Simulation summary

| crystal | symmetry | system | method | mean atomic volume [A^3/atom] |
|---|---|---|---|---|
| MnFe3 | R-3m | -1.2% uniaxial strain along [0001] | DFT (PBEsol) | 10.7 |